First-principles data

Task: estimate the TASK result for Sn3WO6 (space group #15).
Answer: computed electronic band gap 2.59 eV

Task: estimate the r2SCAN result for CeGaSbO6 (space group P312).
Answer: κ_lat along the a axis at 300 K from the phonon Boltzmann equation in r2SCAN 10.56 W/m-K, BTE-calculated b-direction phonon thermal conductivity κph at 300 K in r2SCAN 10.56 W/m-K, lattice thermal conductivity along the c axis at 300 K (BTE, r2SCAN) 9.58 W/m-K, MFP below which phonons contribute 50% of κ_lat at 300 K (r²SCAN, BTE) 49.1 nm, direction-averaged phonon thermal conductivity of the isotopically pure crystal at 300 K from the Boltzmann transport equation with r2SCAN 10.26 W/m-K and relative weight of four-phonon processes in the scattering of heat-conducting phonons at 300 K (r2SCAN Boltzmann transport) 2.6 %

Task: estimate the r2SCAN result for Sc9Cd3O2 (space group P-3m1).
Answer: density 4.84 g/cc, ΔE vs. competing phases 32 meV/atom, E_coh per atom 4.33 eV per atom and N(EF) 0.76 per eV per atom

Q: What does r2SCAN+rVV10 give for CuMn3Cl8 (space group #12) (remark: the magnetic order is undecided)?
A: The magnetic moment is 0.49 μB per atom.

Q: What does r2SCAN+rVV10 give for Ba3Rh2In2 (space group #12)?
A: The atomic volume is 33.7 Å³ per atom.

Task: estimate the r2SCAN result for Sr2Pt3Si5 (space group #72).
Answer: ratio of the second-largest to the largest principal plasma energy 0.90, flat-surface absorptance averaged over the solar spectrum 43 %, daylight transmittance at a film thickness of 10 nm 35 %, localized surface plasmon resonance quality factor −ε1/ε2 at 633 nm 0.11, optical reflectivity at a wavelength of 633 nm 50 % and difference in reflectivity between polarization directions at a wavelength of 633 nm 6 points

Task: estimate the r2SCAN result for BiP5 (space group #11).
Answer: bulk modulus K 47 GPa

Q: What does r2SCAN give for Sm2InTe (space group Cmcm) (remark: 4f moments left out)?
A: The magnetic moment is 0.00 μB per atom.

Q: What does Boltzmann equation in r2SCAN+rVV10 give for cubic perovskite RbUO3?
A: The relative coherence contribution to the lattice thermal conductivity at 300 K (BTE, r2SCAN) is 2.66 % and the mean phonon Γ/ω at 300 K (r2SCAN BTE) is 1.80 %.

Q: What does r2SCAN give for AgZnInSe3 (space group #8)?
A: The magnetic moment is 0.00 μB per atom.

Q: What does anisotropic Eliashberg theory in r2SCAN give for MoZn7 (space group #225)?
A: The Tc within anisotropic Migdal-Eliashberg theory at the r2SCAN level is 0.0 K.

Task: estimate the r2SCAN result for ZnMnF6 (space group #148).
Answer: atomic volume 11.7 Å³ per atom

Q: What does r2SCAN+U give for RaCaCu2O4 (space group #123)?
A: The MFP above which phonons contribute half of κL at 300 K from the Boltzmann transport equation with r²SCAN+U is 8.0 nm, the r2SCAN+U BTE 4ph share of heat-carrying phonon scattering at T = 300 K is 8.8 % and the fraction of bulk lattice thermal conductivity retained at a grain size of 50 nm (300 K, r2SCAN+U) is 72.7 %.

Task: estimate the Eliashberg theory (on r2SCAN's linear response, with PBEsol's spin-orbit correction) result for maslovite (BiPtTe).
Answer: r2SCAN electronic specific heat coefficient γ, including any spin-orbit correction 5.24 mJ/(mol K²), anisotropic Eliashberg Tc (r2SCAN, with any spin-orbit correction) 0.7 K, EPC constant λ (r2SCAN, SOC-corrected where applicable) 0.49, superconducting critical temperature Tc (isotropic Migdal–Eliashberg, r2SCAN, with any spin–orbit coupling correction) 0.6 K, intrinsic London penetration depth from r²SCAN, with any correction for spin-orbit coupling 67 nm and clean-limit coherence length (r2SCAN, with any SOC correction) 745 nm

Task: estimate the r2SCAN result for TiNiZn3 (space group #129).
Answer: formation energy per atom -0.22 eV per atom

Task: estimate the r2SCAN result for TiMo7 (space group #123).
Answer: room-temperature resistivity 6.6 uOhm cm

Task: estimate the r2SCAN+rVV10 result for Sc2BiSe (space group #166).
Answer: magnetic moment 0.00 μB per atom

Q: What does r2SCAN+rVV10 give for a (001)-oriented Ag2MgSnS4 surface (space group #111)?
A: The surface formation energy is 0.43 J/m2.

Task: estimate the Boltzmann equation in r2SCAN+rVV10 result for BaAgTeF (space group #129).
Answer: mean phonon Γ/ω (r2SCAN+vdW, 300 K) 14.9 %

Q: What does strained cells' levels (r2SCAN, without spin-orbit coupling) give for Cu2GaAlSe4 (space group #82)?
A: The deformation potential constant for holes is 1.4 eV.

Q: What does HSE06 give for Nd6TaO12 (space group #2) (remark: 4f levels left out)?
A: The computed min. direct gap is 1.81 eV.

Q: What does r2SCAN give for MgZrPt4 (space group #216)?
A: The density is 14.39 g/cc, the ΔE vs. competing phases is 266 meV/atom, the E_coh per atom is 5.80 eV per atom and the N(EF) is 0.58 per eV per atom.

Task: estimate the r2SCAN+rVV10 result for Li2Sr3Nb4O13 (space group #139).
Answer: bulk modulus K 135 GPa

Task: estimate the r2SCAN result for β-brass (CuZn) (space group Pm-3m).
Answer: density 8.61 g/cc, ΔE vs. competing phases 2 meV/atom, E_coh per atom 2.79 eV per atom and N(EF) 0.23 per eV per atom
When CuZn (Pm-3m) is measured, the density is 8.32 g/cm³ (zhanghengite, calculated from X-ray cell).